According to PBEsol, Hf2Ni2GaBi intermetallic in P-4m2 (in the Hf2Pt2GaBi lattice) has a shear modulus (Hill average) of 50.68 GPa, a Young's modulus (Hill average) of 121.5 GPa, an elastic constant C11 of 136.2 GPa, an elastic constant C12 of 32.60 GPa and an elastic constant C13 of 31.84 GPa. At the HSEsol level, Al2InGa5As7Sb in Pm (-1% uniaxial strain along [001]) shows a computed smallest direct gap of 0.405 eV.